{"formula": "CoNiSi4", "sg": "R-3m", "case": "(11-20) surface, 3.8 Å film", "xc": "DFT-PBEsol", "surface energy [J/m^2]": 1.7}
{"formula": "HfSnGeSi3N8", "sg": "Pm, No. 6", "xc": "HSE06@PBE", "calculated bandgap [eV]": 3.3}
{"formula": "Mo4SSe7", "sg": "Pm, No. 6", "case": "neutral hydrogen at an interstitial site (H_i), 24-atom cell, from the pure elements", "xc": "DFT (LDA)", "remark": "doubtful: it includes the strain energy of another functional's geometry", "E_form [eV]": 0.8}
{"formula": "(001)-oriented rock salt lanthanum monotelluride surface", "sg": "Fm-3m, No. 225", "case": "13.0 Å film", "xc": "PBE+SOC", "electronic DOS in a window of about ±0.2 eV centered on the Fermi energy [states/eV per atom]": 0.771}
{"formula": "CdZnO2", "sg": "P-4m2, No. 115", "xc": "WC", "Hill-averaged shear modulus GH [GPa]": 23.16, "E_Hill [GPa]": 65.49, "elastic constant C11 [GPa]": 177.5, "elastic constant C12 [GPa]": 82.78, "elastic constant C13 [GPa]": 119.1, "elastic constant C33 [GPa]": 144.9}
{"formula": "Sn2Sb2Te5", "sg": "R3m", "case": "Mg substituting for Sb (site 1 of 2), 25% Mg", "xc": "LAK", "calculated HOMO-LUMO gap [eV]": 0.000}
{"formula": "MnFe", "sg": "Pm-3m", "case": "neutral Fe-on-Mn antisite, 32-atom cell, Fe-rich", "xc": "DFT (LDA)", "E_form [eV]": 0.1}
{"formula": "SnZrF6", "sg": "P2/c, No. 13", "xc": "PBE0@PBE", "calculated smallest valence-to-conduction band gap at the same k-point [eV]": 6.013}
{"formula": "(100)-oriented TaW5 surface", "sg": "P2/m, No. 10", "case": "5.5 Å film", "xc": "optB88-vdW", "vacuum work function [eV]": 4.4}
{"formula": "ordered Cd0.5Zn0.5Te", "sg": "P3m1, no. 156", "case": "B incorporated on the Zn sublattice, +1.5% biaxial strain in the (0001) plane, 1/9 doping", "xc": "DFT-PBEsol", "lattice parameter a [Å]": 4.476, "lattice constant c [Å]": 7.196, "avg. dopant–NN distance (4 neighbors) [Å]": 2.392, "atomic volume change ΔΩ/Ω0 [%]": -1.023}
{"formula": "(11-20)-oriented Sn2AsI surface", "sg": "R-3m, No. 166", "case": "8.5 Å film", "xc": "DFT (LDA)", "mean nearest-neighbor separation [Å]": 2.835, "geometric slab thickness excluding atomic radii [Å]": 6.364, "shortest interatomic distance [Å]": 2.713}
{"formula": "(110)-oriented B2 LaHg surface", "case": "13.8 Å film", "xc": "MACE-MPA-0 (machine-learned potential)", "surface energy [J/m^2]": 0.6}
{"formula": "Pb3SiGe2Cl18", "sg": "R32, No. 155", "xc": "DFT (LDA)", "calculated bandgap [eV]": 2.0}
{"formula": "AlBSbAs", "sg": "Pm, No. 6", "xc": "MACE-MPA-0 (machine-learned potential)", "longitudinal sound speed in the polycrystalline material [km/s]": 4.930, "polycrystalline transverse sound velocity [km/s]": 2.482, "ΘD (elastic) [K]": 300.7}
{"formula": "Ir3Te4Se4", "sg": "P-1", "case": "neutral Te-on-Ir antisite (site 1 of 3), 33-atom cell, from the pure elements", "xc": "PET-OMAD-S (machine-learned potential)", "E_form [eV]": 1.7}
{"formula": "InGaTe2", "sg": "R-3m, No. 166", "case": "arsenic-for-tellurium substitution (As_Te), 25% As", "xc": "DFT (r2SCAN)", "electronic DOS in a window of about ±0.4 eV centered on the Fermi energy [states/eV per atom]": 0.283}